orthorhombic titanium disilicide (TiSi2) in Cmcm, V_Si–N_i center, Si vacancy (4c, nearest neighbour Si at 2.38 Å)
functional: PBEsol
remark: not checked against measurements
formation energy relative to the most stable N site in the extreme Ti-rich limit, where a native defect has zero formation energy: 0.00 eV
formation energy relative to the most stable N site in the extreme Si-rich limit, where a native defect has zero formation energy: 1.78 eV
formation energy relative to the most stable N site, at the midpoint of the chemical potential range: 0.08 eV

monoclinic Mo3Al8 in C2/m, N_i center, lattice parameter β = 101 deg
functional: r2SCAN
remark: not checked against measurements
formation energy relative to the most stable N site in the extreme Al-rich limit, where a native defect has zero formation energy: 0.30 eV

orthorhombic hafnium disilicide (HfSi2) in Cmcm, N substituting for Si in an off-center position, 4c Si position, closest atom Si at 2.58 Å
functional: PBEsol
remark: not checked against measurements; only metastable, as the same atoms are lower as a pair
formation energy relative to the most stable N site in the extreme Hf-rich limit, where a native defect has zero formation energy: 1.13 eV
formation energy relative to the most stable N site in the extreme Si-rich limit, where a native defect has zero formation energy: 2.84 eV
formation energy relative to the most stable N site, at the midpoint of the chemical potential range: 1.13 eV